Simulation summary

[r2SCAN] a regular O atom near the interface of amorphous SiO2 on amorphous InGaZnO4, 5.6 Å into the amorphous SiO2 from interface 2, total charge +1, reaction: among the atoms of O-H, a step that breaks O-H and forms O-H (remark: one path at one site in one model; a more direct path may be much lower; not checked against measurements): E_a (forward) = 0.47 eV